Task: estimate the DFT-r2SCAN result for VMnLuO4 (P4_122, no. 91).
Answer: density 6.72 g cm⁻³, energy above the lowest-energy combination of other phases 51 meV atom⁻¹ and atomization energy per atom 6.21 eV atom⁻¹

Q: What does DFT-r2SCAN give for Ru2BaSi2 (Fddd, no. 70)?
A: The density is 6.46 g cm⁻³, the energy above the lowest-energy combination of other phases is -80 meV atom⁻¹, the atomization energy per atom is 5.51 eV atom⁻¹ and the electronic density of states at the Fermi level N(EF) is 0.24 per eV per atom.

Q: What does revTPSS give for RhNbSi (Pnma, no. 62)?
A: The magnetic moment is 0.0 μB per atom.

Task: estimate the r²SCAN+rVV10 result for ZnBeAsI (P2_1/m, no. 11).
Answer: density 4.92 g cm⁻³, energy above the lowest-energy combination of other phases 42 meV atom⁻¹ and atomization energy per atom 2.86 eV atom⁻¹

Q: What does r²SCAN, against HSE06's band edges give for P_S in AlLi2NaS3 (Pnma, no. 62)?
A: The defect donor level below the conduction band edge is 3.30 eV, the acceptor charge transition level referenced to the VBM is 1.95 eV, the energy separation between the deepest defect level and the nearest band edge is 1.95 eV, the acceptor PL peak energy is 1.97 eV and the classical capture barrier is 1.37 eV.

Task: estimate the DFT-r2SCAN result for In3AlO6 (Cm).
Answer: enthalpy of formation -2.1 eV atom⁻¹

Q: What does DFT-r2SCAN give for PdZn17HgTe18 (Pmn2_1, no. 31)?
A: The bulk modulus is 50 GPa.

Task: estimate the r²SCAN+rVV10 result for the (001) face of CaFe2O4-type La2BaO4.
Answer: valence band maximum below the vacuum level 4.6 eV

Task: estimate the r²SCAN+rVV10 result for ordered Hg0.5Cd0.5Te0.2S0.8 (P2_1, no. 4).
Answer: bulk modulus 56 GPa

Q: What does DFT-r2SCAN give for Pd9Ni6CsS2 (P-3, no. 147)?
A: The density is 8.13 g cm⁻³, the atomization energy per atom is 4.10 eV atom⁻¹ and the electronic density of states at the Fermi level N(EF) is 0.549 per eV per atom.

Task: estimate the r²SCAN+rVV10 result for the (001) surface of CsLa3SnTe3 (P21/m) (remark: may be polar).
Answer: surface energy γ 0.7 J m-2

Task: estimate the DFT-r2SCAN result for In2Pt2NiZr3Sb (Imm2, no. 44).
Answer: enthalpy of formation -0.9 eV atom⁻¹

Task: estimate the r²SCAN+rVV10 result for KPtGa2 (P-3m1).
Answer: enthalpy of formation -0.5 eV atom⁻¹

Task: estimate the r²SCAN+rVV10 result for NbCu2RbSe2S2 (Ama2, no. 40).
Answer: computed energy band gap 1.8 eV

Task: estimate the r²SCAN+rVV10 result for V2P4S13 (P-1, no. 2).
Answer: bulk modulus 18 GPa

Task: estimate the DFT-r2SCAN result for PdAg7F4 (P-3m1, no. 164).
Answer: density 8.87 g cm⁻³, energy above the lowest-energy combination of other phases 12 meV atom⁻¹, atomization energy per atom 3.12 eV atom⁻¹ and electronic density of states at the Fermi level N(EF) 0.12 per eV per atom